| compound | symmetry | system | method | remark | calculated band gap [eV] | observed |
|---|---|---|---|---|---|---|
| InAlAs2 | Pmn21 | - | HSE06@PBE | - | 1.3 | - |
| TaMo3S8 | Pmm2 | -2.4% uniaxial strain along [001], other dimensions held | GFN1-xTB (tight binding) | doubtful: it relaxed to a cell whose proportions differ from the given one's by over 8% | 0.0 | - |
| ZrSnSe<sub>2</sub>Te<sub>2</sub> | - | isolated sheet | DFT-LDA | - | 0.0 | - |
| InGa<sub>2</sub>P<sub>2</sub>Sb | I-4m2 | - | DFT-LDA | - | 0.0 | - |
| HfZrO4 | P4/mmm | - | DFT (PBEsol) | - | 3.3 | - |
| SiO2 | P6422 | +0.75% uniaxial strain along [1-100] | HSE06@PBE | - | 7.4 | unstrained SiO2 (phase not stated): band gap 9.0 eV (300 K) |
| lead-tin yellow type I | I4/mmm | - | HSE06@PBE | - | 3.2 | - |
| cubic perovskite lanthanum aluminate | - | uniaxial strain ∥ [110]: -1.5% | GW (G0W0@PBE) | - | 4.6 | unstrained LaAlO3 (perovskite): band gap 5.6 eV (d-state bandgap) |